Compound & System & Method & Remark & Result \\
\hline
free-standing (101) slab of polar orthorhombic (Pca21) ZrO2 with 8 cation layers & polar axis [001], H2O-covered surfaces (4 H2O/37 Å² each) & r2SCAN+rVV10 & not checked against measurements; includes the effect of the field from its faces' net charge; it may have no barrier to the lower form; only metastable & surface excess energy per unit area relative to the parent crystal and gaseous H2O at 0 K, averaged over both sides -0.316 J m⁻²; ΔE vs. bulk m-phase (P21/c) and free H2O at 0 K -56.7 meV per cation; ΔE above the lowest-energy configuration found for the same film 53 meV per cation \\
a free-standing (111) film of 2 cation layers cut from polar orthorhombic (Pca21) Hf0.5Zr0.5O2 & polar axis c, Hf and Zr in alternate planes, with 4 × (O replaced by 2 F) on each face per 45 Å² cell & r2SCAN+rVV10 & not checked against measurements; includes the effect of the field from its faces' net charge; it may have no barrier to the lower form; only metastable & surface excess energy per unit area, averaged over the top and bottom surfaces and referenced to the crystal and free HF and H2O at 0 K -0.785 J m⁻²; energy with respect to the bulk monoclinic (P21/c) phase and isolated HF and H2O molecules at 0 K -517.0 meV per cation; E_sub per substitution of 2 F for one O on the pristine slab, using HF and producing H2O (negative when energetically favoured) -1.639 eV; ΔE above the lowest-energy configuration found for the same film 212 meV per cation \\
nonpolar o-phase (Pbcn) HfO2 (111) film with 5 layers of metal ions and vacuum on both sides & 4.9 × 5.7 × 5.2 Å cell setting, -1.5% equibiaxial strain, adsorbate-free & r2SCAN+rVV10 & not checked against measurements; the film left that phase as it relaxed, and what it became depends on the search & slab excess energy over the equally strained bulk, divided by the combined area of both faces 1.410 J m⁻²; total energy minus that of the strain-free bulk P21/c structure 548.2 meV per cation; absolute difference in E_vac between the top and bottom surfaces 0.00 eV \\